Simulation summary

compound & space group & method & average QTAIM atomic volume of Ta [Å³] & average QTAIM atomic volume of Nb [Å³] & average QTAIM atomic volume of In [Å³] \\
\hline
tetragonal Ta$_2$NbIn & P4/mmm & r2SCAN & 18.6 & 16.6 & 21.2 \\